Computed values

AuNaS (Fddd) by HSE06 => computed bandgap energy 2.9 eV